Calculated properties

GaAlSSe2 in #9 (-4.5% biaxial strain in the (001) plane) was studied in PBE0-1/3, where its lowest optical phonon at the zone centre (negative if imaginary) equals 66.86 cm⁻¹. Within r2SCAN, Li3NbO4 in I4/mmm (+1.5% biaxial strain in the (110) plane, other dimensions held) is found to have a lowest optical phonon at the zone centre (negative if imaginary) of -168.0 cm⁻¹, a mean electronic relative permittivity of 4.482 and a long-wavelength refractive index (mean over directions) of 2.117.